DFT results

Task: estimate the r2SCAN result for hexagonal U2Al (space group P6/mmm).
Answer: √⟨v_F²⟩ 3.32 10⁵ m/s, unscreened plasma frequency along a 4.37 eV, ħω_p,b 4.37 eV and c-axis plasma frequency 5.31 eV

Task: estimate the r2SCAN+rVV10 result for YSc3O6 (space group Ia-3).
Answer: bulk modulus B 178 GPa

Task: estimate the r2SCAN result for orthorhombic ScNbB3 (space group Cmcm).
Answer: bulk modulus B 230 GPa

Task: estimate the r2SCAN+rVV10 result for double perovskite Ba2ScNbO6.
Answer: mean atomic volume 14 Å³ per atom